compound  system  theory  remark  NQCC C_Q for ¹⁷O [MHz]  electric-field-gradient (EFG) asymmetry η
amorphous InGaZnO4 of low density (5.24 g/cm³)  O atom (bonded to 1 In, 1 Ga and 2 Zn at 1.91 to 2.17 Å), defect-free, quenched sample 6  DFT (r2SCAN)  such values missed their lab check; a learned potential made the glass; the sign means little, as η is near 1  2.82  0.96